First-principles data

Formula, Symmetry, Case, Theory, Remark, Result
monoclinic YScO2Se, P2_1/m, "O-site F (F_O), 2e site (0.97, 0.25, 0.1)", r2SCAN with HSE06 band edges, further charges may be stable, unpaired electron count at charge +1 0.00; unpaired electron count at charge 0 1
tetragonal SrTe3O8 (110), P4_2/m, "outermost layer half a layer of Sr, subsurface O", DFT (r2SCAN), -, specific surface energy 0.6 J/m²